According to PBEsol, cubic Ba2 Mn1 S6 U1 (Fm-3m) has a bulk modulus of 66 GPa.
According to rVV10, a two-dimensional crystal of monoclinic Ga3 In5 Se4 Te4 (Cm) (2 layers) (remark: doubtful) has an electron affinity of 4.64 eV.